{"compound": "VFePdNi", "space_group": "P2/m, no. 10", "method": "DFT-PBEsol", "lowest zone-center optical phonon frequency (negative if imaginary) [cm-1]": 88.40}